hybrid DFT (HSE06) gives interstitial Mo in monoclinic HfO2 (P21/c) (charge -1, spin 1/2, about C1 symmetry, nucleus: Mo with 5 O at 2.12 to 2.36 Å and 3 Hf at 2.53 to 2.82 Å, part of the defect and with the most spin) (remark: transition-metal guests' couplings missed their lab check; the orbital term is left out, and may be large) a ⁹⁵Mo principal hyperfine coupling constant of smallest magnitude of 34.7 MHz, a ⁹⁵Mo principal hyperfine coupling constant of intermediate magnitude of 54.6 MHz, a largest-magnitude principal component of the molybdenum-95 hyperfine interaction of 123 MHz and a ⁹⁵Mo isotropic HFCC due to spin polarization of the core electrons of 16.3 MHz.